With HISS+SOC, we obtain for copper monosulfide (P6₃mc, no. 186) a theoretical band gap of 0.00 eV.

With DFT-HSE06, we obtain for YHgGa₂Al (F222, no. 22) a theoretical band gap of 0.00 eV.

Calculations on SrMg2H6 (P-31m) (-2.25% biaxial strain in the (11-20) plane) with DFT-HSE06 yield a theoretical band gap of 3.99 eV.

With DFT-PBEsol, we obtain for Au₂AgPd₂Sn (P4̄m2, no. 115) (lattice parameters set to Au₂AgIn₂Sn values) a theoretical band gap of 0.00 eV.

Calculations on CuGa3As2Te2 (P-4m2) (+1% biaxial strain in the (110) plane) with HISS yield a theoretical band gap of 1.22 eV.

With DFT (LDA), we obtain for TaNbCo₂Si₂ (P4̄m2, no. 115) ((001) biaxial strain, ε_∥ = +1.5%, ε_⊥ = 0) a theoretical band gap of 0.90 eV.

With vdW-DF-C09, we obtain for YPtAl (P-62m) a theoretical band gap of 0.00 eV.

With DFT-HSE06, we obtain for Y₂GaSi (Pm, no. 6) a theoretical band gap of 0.00 eV.

With DD-RSH-CAM, we obtain for Y₂VAsO₈ (I4̄m2, no. 119) a theoretical band gap of 6.74 eV.

Calculations on Mg₂Zn₂Se₃Te (R3m, no. 160) with DFT-r2SCAN yield a theoretical band gap of 1.38 eV.

Calculations on In₂Au₃As₅ (R3m, no. 160) with DFT-PBEsol yield a theoretical band gap of 0.00 eV.

With DFT-HSE06, we obtain for BaHfV2O8 (P-3m1) (-1% biaxial strain in the (10-10) plane) a theoretical band gap of 4.58 eV.